Calculated properties

Within HSE, NaAgI₆ (space group P1̄) (biaxially strained by +1.5% in the (001) plane, cell otherwise fixed) is found to have a calculated bandgap energy of 0.88 eV. Within GGA-PBEsol, MgIrZn₂O₆ (space group R3) (at a pressure of 10 GPa) is found to have a V/N of 9.9 Å^3/atom. Within LDA+U, NaMg5 (space group P6/mmm) is found to have a V/N of 25.5 Å^3/atom. SnPb₄CGe₄ (space group I4̄m2) was studied in WC (remark: doubtful: it includes the strain energy of another functional's geometry), where its ΔEf equals 0.55 eV per atom. Within HSE06+D3(BJ), tetracyanoethylene (C₆N₄) (space group P2₁/c) ((010) biaxial strain, ε = +1.6%) is found to have a calculated lowest direct bandgap of 3.064 eV. Within rev-vdW-DF2, Hf₃S₅Se (space group Cm) (+0.75% [010]/[100] shear strain) (remark: doubtful) is found to have a conduction-band effective mass of 0.54 m0. KBaHgSb (space group F-43m) was studied in GGA-PBEsol, where its median ħω of optical transitions equals 1.775 eV. Within HSE, epsilon-iron monosilicide (space group P2₁3) is found to have a lowest photon energy hν with α ≥ 10 μm⁻¹ of 2.251 eV, a R at 589 nm of 40.14 %, an optical constant n at 589 nm of 4.429, an optical constant n at 193 nm of 2.727 and an extinction coefficient k at 193 nm of 2.111. FeCo₂B₄ (space group Immm) was studied in PET-OMat-S (machine-learned potential), where its Voigt–Reuss–Hill shear modulus equals 126.0 GPa, its isotropic Young's modulus in the Voigt–Reuss–Hill (VRH) scheme equals 329.1 GPa, its Hill-averaged Poisson ratio equals 0.306, its speed of sound (longitudinal, polycrystalline) equals 8.166 km/s, its speed of sound (shear waves, polycrystal) equals 4.317 km/s and its elastic Debye temperature θD equals 730.4 K. Within HSE, ordered CsBa₀.₅Sr₀.₅TeF (space group P4mm) is found to have a lattice constant a of 4.972 angstrom, a lattice parameter c of 10.77 angstrom, a mass per unit volume of 4.888 g cm⁻³, a mean nearest-neighbour (NN) spacing of 3.107 angstrom, a d_min(Ba–first shell) of 2.710 angstrom and a d_max from Ba to its first coordination shell of 2.710 angstrom. Within PBEsol+DMFT, RhSn₂ (space group I4/mcm) ((001) biaxial strain, ε = +1%) is found to have a largest local d moment surviving at long times in the paramagnet of 0.031 μB, an instantaneous d-shell moment (maximum over sites) of 1.161 μB and a quasiparticle mass enhancement 1/Z of 1.063. WCo₈ (space group I4/mmm) was studied in DFT-LDA (remark: doubtful: it includes the strain energy of another functional's geometry), where its ΔEf equals 0.05 eV per atom. Al3B3As4Sb2 (space group P3m1) was studied in AM05, where its ΔEf equals 0.17 eV per atom. Within EAM (force field), Fe₃Pd₃Ni₂ (space group Pmmm) is found to have a bulk modulus K of 159 GPa. YAgSi (space group P6̄2m) was studied in r²SCAN, where its density of electronic states g(E) within roughly 0.2 eV on either side of the Fermi level equals 0.126 states/eV per atom. Within GGA-PBEsol, Li₂RaGeSe₄ (space group I4̄2m) is found to have a calculated bandgap energy of 1.31 eV. Within GGA-PBEsol, La₃Ru₂Ge₃ (space group C2/m) is found to have a density of electronic states g(E) within roughly 0.2 eV on either side of the Fermi level of 0.552 states/eV per atom. MgAsP (space group Pna2₁) was studied in HSE, where its ΔEf equals -0.40 eV per atom. Within GGA-PBEsol, SrPd5Ge2 (space group Immm) (+3.6% biaxial strain in the (001) plane) is found to have a V/N of 18.0 Å^3/atom. Within PBEsol+DMFT, trititanium aluminide (Ti₃Al) (space group P6₃/mmc) ((112̄0) biaxial strain, ε = -1%) is found to have a calculated bandgap energy of 0.00 eV. As measured, unstrained Ti3Al (P63/mmc) has a band gap of 0 eV (metallic, no gap). cobalt(III) chloride (CoCl₃) (space group C2/m) was studied in RPA@r2SCAN, where its ΔEf equals -0.75 eV per atom. Ga₅B₃N₇Sb (space group P3m1) was studied in rVV10, where its ΔEf equals -0.29 eV per atom. MnHgF₂ (space group C2/m) ((001) biaxial strain, ε = +2%) was studied in GGA-PBEsol, where its net spin moment equals 0.00 Bohr magnetons per atom. Within DFT-LDA, ordered Cu₂ZnSi₀.₅Ge₀.₅S₄ (space group Amm2) is found to have a conduction-band effective mass of 0.17 m0. Mo4GaTe4Se4 (space group F-43m) (+1.5% biaxial strain in the (001) plane, other dimensions held) was studied in TM (remark: doubtful: the smearing may have much effect on the result), where its net spin moment equals 0.07 Bohr magnetons per atom. CaNi₂Sb₂ (space group C2/m) was studied in GGA-PBEsol, where its calculated bandgap energy equals 0.00 eV. Te₃As₄ (space group R3̄m) was studied in SCAN+rVV10, where its V/N equals 24.9 Å^3/atom. CdZn₅SSe₅ (space group P3m1) ([112̄0] axis strained uniaxially by -0.8%) was studied in r2SCAN0, where its calculated lowest direct bandgap equals 3.289 eV. Within WC, CuMoF₆ (space group R3̄) is found to have a density of electronic states g(E) within roughly 0.4 eV on either side of the Fermi level of 0.522 states/eV per atom, a spin polarization P close to the Fermi level of 95.93 % and a maximum local spin moment of 1.024 μB. Co₄AuGa₅ (space group P4/mmm) was studied in SevenNet-l3i5 (machine-learned potential), where its V/N equals 13.1 Å^3/atom. Within r²SCAN, CdPb₄Se₅ (space group I4/mmm) is found to have a ΔEf of -0.66 eV per atom. Rh₂Zn₃Pt₃ (space group C222) was studied in GGA-PBEsol, where its ΔEf equals -0.28 eV per atom.